{"formula": "NaAs4N3O6", "sg": "P6/mmm, #191", "xc": "SOGGA", "CBM effective mass [m0]": 0.41}
{"formula": "Zr2Ge (zirconium germanide)", "sg": "P4/nmm, #129", "xc": "PET-MAD-S 1.6 (machine-learned potential)", "remark": "without LO-TO splitting", "highest Γ-point phonon frequency [cm-1]": 257}
{"formula": "Ag2BeSiS4", "sg": "C2, #5", "case": "C2 order", "xc": "HSE06", "computed bandgap energy [eV]": 2.37}
{"formula": "sillenite ZrBi12O20", "xc": "MACE-MPA-0 (machine-learned potential)", "frequency of the lowest Γ-point optical mode (negative values denote imaginary frequencies) [cm-1]": 10.13}
{"formula": "Pd5YMgAsP", "sg": "P4mm, #99", "xc": "HSE06", "density of states N(E) averaged over approximately E_F ± 0.2 eV [states/eV per atom]": 0.157}
{"formula": "C6H18AlCl3N2", "sg": "Pnma, #62", "case": "+1% uniaxial strain along [100]", "xc": "SCAN+rVV10", "computed bandgap energy [eV]": 6.43}
{"formula": "MnWC2 (manganese tungsten carbide)", "sg": "P63/mmc, #194", "xc": "PBEsol+DMFT", "max. long-lived d moment (PM state) [Bohr magnetons]": 0.631, "largest instantaneous d-electron local moment [Bohr magnetons]": 2.026, "effective mass enhancement": 1.654}
{"formula": "KPdAu3C6N6", "sg": "P312", "xc": "PBEsol+SOC", "remark": "doubtful: a missing or small moment may come from starting with too little spin, or none", "density of states N(E) averaged over approximately E_F ± 0.4 eV [states/eV per atom]": 0.329}
{"formula": "MnPt7Si2 (manganese platinum silicide)", "sg": "I4/mmm, #139", "xc": "PET-OMat-S (machine-learned potential)", "Hill-averaged shear modulus G_H [GPa]": 74.12, "VRH Young's modulus [GPa]": 197.8, "C11 [GPa]": 278.9, "C12 [GPa]": 167.9, "C13 [GPa]": 151.8, "C33 [GPa]": 285.8}
{"formula": "Rh2Pt7", "sg": "Fmmm", "xc": "PBEsol", "frequency of the lowest Γ-point optical mode (negative values denote imaginary frequencies) [cm-1]": 104.7}
{"formula": "LuSF", "sg": "R-3m, #166", "case": "+1.12% shear strain between [0001] and [11-20]", "xc": "HSE06", "computed bandgap energy [eV]": 3.36}
{"formula": "Al2In3N3As2", "sg": "Cm, #8", "xc": "WC", "density of states N(E) averaged over approximately E_F ± 0.2 eV [states/eV per atom]": 0.072}